Formula, Space group, Functional, Remark, D(E) averaged from about 0.2 eV below to about 0.2 eV above EF [states/eV per atom]
Sn4SiC3, "P-6m2, hexagonal", r2SCAN+rVV10, doubtful, 0.333